According to PBEsol on HSE06 geometries, the point defect Pd_{Ti} in tetragonal SrTiO3 in I4/mcm (charge -1, spin 1/2, about C1 symmetry, nucleus: Sr with 12 O at 2.56 to 2.90 Å, 3.39 Å from the atom with the most spin) (remark: some of the distortion may be the host's own; the isotropic part lacks core polarization) has a strontium-87 Fermi-contact hyperfine coupling of 0.56 MHz and a b(⁸⁷Sr) (hyperfine convention A∥ = a + 2b) of -0.04 MHz.